Computed values

## EtOH adsorbed on Ge(100)-(2×1), with one OH and one H on each dimer, and every OH on the same side of the row, undissociated, 0.78 molecules/nm²
rev-vdW-DF2//r2SCAN+rVV10 results
remark: not checked against measurements
E_ads (negative for stable adsorption): -0.78 eV

## Ti(OMe)4 adsorbed on Si(100)-(2×1), with one Cl on each dimer atom, undissociated, 0.85 molecules/nm²
rev-vdW-DF2//r2SCAN+rVV10 results
remark: not checked against measurements; counts from the monomer, though the vapour can be largely dimers; at best metastable, as a reacted form is lower in r2SCAN+rVV10
E_ads (negative for stable adsorption): -0.45 eV

## adsorbed N2 on silicon-terminated MoSi2(10-11) (hexagonal polymorph)
rev-vdW-DF2 results
remark: this method missed its lab check; the surface itself rearranges
adsorption energy (negative values indicate binding): -0.14 eV
reaction energy of formation from gaseous NH3 and gaseous H2: 1.54 eV

## dicobalt hexacarbonyl tert-butylacetylene adsorbed on a free monolayer of h-BN, undissociated, 0.74 molecules/nm²
rev-vdW-DF2//r2SCAN+rVV10 results
remark: not checked against measurements
E_ads (negative for stable adsorption): -0.68 eV

## ZrCp(NMe2)3 adsorbed on dried amorphous SiO2, with strained, exposed Si and 1.4 free OH per nm², undissociated, 0.69 molecules/nm²
RPBE-D3//r2SCAN+rVV10 results
remark: the same calculation in r2SCAN+rVV10 missed its lab check; partly dissociated, with a bond stretched by over 18%; one small patch, and a learned potential made the glass; the surface is metastable, as it has a lower form; at best metastable, as a reacted form is lower in r2SCAN+rVV10
E_ads (negative for stable adsorption): -3.00 eV

## O3-adsorbed hydroxylated m-ZrO2 (-111) surface, 4.5 bridging OH groups/nm², undissociated, 0.75 molecules/nm²
rev-vdW-DF2//r2SCAN+rVV10 results
remark: not checked against measurements
E_ads (negative for stable adsorption): -0.71 eV

## C2F6 adsorbed on hydroxylated α-Al2O3(0001), with 15.3 bridging OH per nm², coverage 0.73 per nm², intact
ωB97M-V//r2SCAN+rVV10 results
remark: not checked against measurements
E_ads (negative for stable adsorption): -0.29 eV

## EtSH adsorbed on β-Si3N4(0001) with 6.0 F and 6.0 NH per nm², undissociated, 0.67 molecules/nm²
RPA@PBEsol//r2SCAN+rVV10 results
remark: not checked against measurements
E_ads (negative for stable adsorption): -0.33 eV

## SiH3(NMe2) adsorbed on bare rutile TiO2(110), undissociated, 0.87 molecules/nm²
RPBE-D3//r2SCAN+rVV10 results
remark: not checked against measurements; depends on the slab's thickness; at best metastable, as a reacted form is lower in r2SCAN+rVV10
E_ads (negative for stable adsorption): -1.08 eV

## Hf(NEtMe)4 adsorbed on Ru(0001), with a full layer of H in fcc hollows, undissociated, 0.63 molecules/nm²
vdW-DF2 results
remark: not checked against measurements; at best metastable, as a reacted form is lower in r2SCAN+rVV10
E_ads (negative for stable adsorption): -0.96 eV

## SiCl4(ads) on clean Ni(111), undissociated, 1.20 molecules/nm²
vdW-DF2 results
remark: the same calculation in r2SCAN+rVV10 missed its lab check; at best metastable, as a reacted form is lower in r2SCAN+rVV10
E_ads (negative for stable adsorption): -0.39 eV

## dicobalt hexacarbonyl tert-butylacetylene adsorbed on a free monolayer of MoS2, undissociated, 0.72 molecules/nm²
RPBE-D3//r2SCAN+rVV10 results
remark: not checked against measurements
E_ads (negative for stable adsorption): -0.83 eV

## adsorbed Al(CH3)Cl2 on Cu(111)
optB88-vdW//rev-vdW-DF2 results
remark: the same calculation in rev-vdW-DF2 missed its lab check
adsorption energy (negative values indicate binding): -1.25 eV
formation energy ΔE_f with respect to solid aluminum and gaseous CH4, HCl and H2: -3.03 eV

## adsorbed CH3CCH on Mo(110)
optB88-vdW//rev-vdW-DF2 results
remark: the same calculation in rev-vdW-DF2 missed its lab check
adsorption energy (negative values indicate binding): -3.89 eV
reaction energy of formation from gaseous CH4 and gaseous H2: 0.88 eV

## Ir(Me-amd)(CO)2 adsorbed on Al/Ir-terminated IrAl(110), Me-amd: N,N'-dimethylacetamidinate
rev-vdW-DF2 results
remark: this method missed its lab check
adsorption energy (negative values indicate binding): -3.05 eV
formation energy relative to Ir(s), CH4(g), NH3(g), H2O(g) and H2(g): 6.04 eV

## AlMe2Cl adsorbed on a free monolayer of MoSe2, undissociated, 0.66 molecules/nm²
rev-vdW-DF2//r2SCAN+rVV10 results
remark: not checked against measurements; counts from the monomer, though the vapour can be largely dimers
E_ads (negative for stable adsorption): -0.53 eV

## EtSH adsorbed on bare monoclinic WO3(001), undissociated, 0.92 molecules/nm²
RPBE-D3//r2SCAN+rVV10 results
remark: not checked against measurements
E_ads (negative for stable adsorption): -0.93 eV

## adsorbed CH3CHO on Rh(111)
rev-vdW-DF2 results
remark: this method missed its lab check; some starts fell apart, so it may be short-lived
adsorption energy (negative values indicate binding): -1.00 eV
reaction energy to form it from the gases CH4, H2O and H2: 1.55 eV

## InMe3 adsorbed on a free sheet of graphene, undissociated, 0.77 molecules/nm²
r2SCAN+rVV10 results
remark: not checked against measurements
E_ads (negative for stable adsorption): -0.57 eV

## Sn(NMe2)4 adsorbed on bare AlN(10-10), undissociated, 0.59 molecules/nm²
RPBE-D3//r2SCAN+rVV10 results
remark: not checked against measurements; at best metastable, as a reacted form is lower in r2SCAN+rVV10
E_ads (negative for stable adsorption): -4.88 eV

## Mo(C6H6)2 on an a-HfO2 surface with an OH density of 6.7 nm⁻², undissociated, 0.84 molecules/nm²
HSE06-D3//r2SCAN+rVV10 results
remark: not checked against measurements; one small patch, and a learned potential made the glass
E_ads (negative for stable adsorption): -1.37 eV

## Ru(tmm)(CO)3 adsorbed on Ru/Si-terminated CsCl-type RuSi(110), tmm: trimethylenemethane
rev-vdW-DF2 results
remark: this method missed its lab check
adsorption energy (negative values indicate binding): -0.48 eV
formation energy ΔE_f with respect to solid ruthenium and gaseous CH4, H2O and H2: 9.80 eV

## GeH4 adsorbed on hydroxylated hexagonal La2O3(0001) with 10.0 OH per nm², undissociated, 0.83 molecules/nm²
r2SCAN+rVV10 results
remark: not checked against measurements; one of several forms of this termination; the surface is metastable, as it has a lower form
E_ads (negative for stable adsorption): -0.35 eV

## Al(CH2CHCH2)(C2H5)2 adsorbed on Al/Rh-terminated RhAl(110)
optB88-vdW//rev-vdW-DF2 results
remark: the same calculation in rev-vdW-DF2 missed its lab check
adsorption energy (negative values indicate binding): -2.25 eV
ΔE_f (vs. Al(s), CH4(g), H2(g)): 3.69 eV